Computed values

Compound & Space group & Case & Method & Remark & ¹⁷⁷Hf Fermi contact hyperfine interaction [MHz] & Axial part (A∥ − A$_{iso}$)/2 of the ¹⁷⁷Hf hyperfine tensor [MHz] \\
\hline
HfO2 & Pca21 & C on O's site next to Zr on Hf's site, charge +1, spin 1/2, on the O site with 4 Hf at a mean 2.18 Å, about C1 symmetry, nucleus: Hf with 7 O at 2.03 to 2.25 Å, 4.51 Å from the atom with the most spin & HSE06 hybrid DFT & the electron may be partly the host's own; the isotropic part lacks core polarization & 12.1 & 1.00 \\